Calculated properties

Crystal	System	Functional	Remark	Result
shorted Hf$_{0.5}$Zr$_{0.5}$O$_2$ FeCAP (Pca21 phase, (001) orientation) with TaC(110) on both sides	8 cation planes thick, ordered alloy, rock-salt TaC strained to fit the film, abrupt single-domain model, polarization counted from cubic fluorite, at the interface that the polarization points away from	r²SCAN+rVV10	not checked against measurements; the film reconstructed here	areal density of contacts from the film's Hf to the electrode's C 3.8 per nm²; shortest length of contacts from the film's Hf to the electrode's C 2.54 Å; mean length of contacts from the film's Hf to the electrode's C 2.71 Å; areal density of contacts from the film's Zr to the electrode's Ta 11.4 per nm²; shortest length of contacts from the film's Zr to the electrode's Ta 2.97 Å; mean length of contacts from the film's Zr to the electrode's Ta 3.43 Å
originally adsorbate-free (001) facet of anatase TiO$_2$ after an uptake of 10.9 HF per nm²	reaction HF(g) → HF(surface, split or whole), 1.28 nm² supercell	RPBE//r²SCAN+rVV10	not checked against measurements; a rebuilt layer, which a real surface needn't reach; the starting surface has a lower form	mean reaction energy (from zero up to this coverage) -0.95 eV; mean reaction energy (from 7.0 per nm² up to this coverage) -0.76 eV